Computed values

With hybrid DFT (HSE06), we obtain for trigonal Y2O2S a theoretical minimum direct band gap of 4.40 eV and a bandgap calculated with spin–orbit coupling (SOC) of 4.11 eV. Measurements on it find a band gap of 4.7 eV.
With DFT (r2SCAN), we obtain for the W2Be3Si(10-11) surface (R-3m, no. 166) an E_surf of 2.44 J m-2.
Calculations on CaScGe (P4/nmm, no. 129) with DFT (r2SCAN) yield a ΔHf of -0.74 eV/atom.
With r²SCAN+rVV10, we obtain for IrSbPS4Br3 (P-1, no. 2) a net spin moment of 0.00 Bohr magnetons per atom.
Calculations on SiAsS (Pnna, no. 52) with HSE06+D3 yield a ΔHf of -0.41 eV/atom.
With r²SCAN+rVV10, we obtain for Pt3Rh4Se13 (P-3, no. 147) a ΔHf of -0.46 eV/atom.
Calculations on SnICl (Pmmn, no. 59) with rev-vdW-DF2 yield a ΔHf of -0.80 eV/atom.
Calculations on Mg2ZnO3 (Immm) with hybrid DFT (HSE06) yield a theoretical minimum direct band gap of 5.46 eV.
With DFT (r2SCAN), we obtain for the Mg3Pd4Si(104) surface (P4/mmm, no. 123) an E_surf of 1.08 J m-2.
Calculations on Bi2Ti3O9 (Ima2, no. 46) with hybrid DFT (HSE06) yield a theoretical bandgap energy of 3.65 eV.
Calculations on Na15Mg4Al7Sn4O30 (C2, no. 5) with DFT (r2SCAN) yield an electronic dielectric permittivity εel (r2SCAN meta-GGA) of 2.99.
Calculations on Ta2FeIrGeSb (Pmn21, no. 31) with hybrid DFT (HSE06) yield a theoretical bandgap energy of 1.47 eV.
Calculations on CuMg31Ti7NbN32 (P1) with r²SCANh yield a theoretical bandgap energy of 2.04 eV.
Calculations on the Sc6InGa(20-21) surface (P-6m2, no. 187) with DFT (r2SCAN) yield an E_surf of 1.23 J m-2.
With DFT (r2SCAN), we obtain for the (110) surface of Na2Ba3Ca5B6N12 (P2/m) an E_surf of 0.86 J m-2.
Calculations on a neutral vacant oxygen site in Li3Mn3O8 (C2/c, no. 15) (O-rich regime) with DFT (r2SCAN) yield a formation enthalpy of 0.53 eV.
Calculations on PbSb (Cmcm, no. 63) with r²SCAN+rVV10 yield a volume of 31.0 Å³/atom.
Calculations on CuTaO3 (C2/m, no. 12) with r²SCAN+U+rVV10 yield a ΔHf of -2.33 eV/atom.
With DFT (r2SCAN), we obtain for the ScNiAl(301) surface (Imma, no. 74) (non-spin-polarized) a workfunction of 3.58 eV.
Calculations on TaPt9Sn2 (P63/mmc) with DFT (r2SCAN) yield a ΔHf of -0.48 eV/atom.
Calculations on CsTl3Mo2O8 (P-3m1, no. 164) with hybrid DFT (HSE06) yield a theoretical minimum direct band gap of 4.12 eV.
Calculations on Ba10CuB5N12 (P42/mnm, no. 136) with HSE06 with spin-orbit coupling yield a theoretical bandgap energy of 2.22 eV.
Calculations on the Pd2Bi3(10-10) surface (P63/mmc, no. 194) with DFT (r2SCAN) yield a workfunction of 4.23 eV.
Calculations on the CsCl-type RhIn(211) surface (Pm-3m, no. 221) with DFT (PBEsol) yield a workfunction of 4.55 eV.
With DFT (r2SCAN), we obtain for the Cs5In(CN2)3(010) surface (P1, no. 1) an E_surf of 0.19 J m-2.
With hybrid DFT (HSE06), we obtain for Mg11ZnP4N4 (P1, no. 1) a theoretical minimum direct band gap of 2.25 eV.
Calculations on Cs3LaF6 (Ia-3) with r²SCAN+rVV10 yield a net spin moment of 0.00 Bohr magnetons per atom.
Calculations on the (111) surface of thenardite (Na2SO4) (Fddd) with r²SCAN+rVV10 (remark: about 2.1 eV more on a face of like energy) yield an ionization potential (semilocal DFT) of 5.38 eV and an electron affinity Eea calculated with a semilocal XC functional of -0.60 eV.
Calculations on 2H-LiTaS2 (P63/mmc) with r²SCAN+rVV10 yield a net spin moment of 0.00 Bohr magnetons per atom.
Calculations on Cu15B16HSe31S (P1, no. 1) with r²SCANh yield a theoretical bandgap energy of 2.30 eV.
Calculations on OsBeSi (I4mm, no. 107) with DFT (r2SCAN) yield a ΔHf of -0.51 eV/atom.
With DFT (r2SCAN), we obtain for Mg23ZnSb4As4N8 (P4/mmm) a bulk modulus B0 of 90 GPa.